DFT results

Calculations on the (102) surface of ZnSiBi2 (space group #122) with r2SCAN yield a surface energy γ of 0.48 J/m².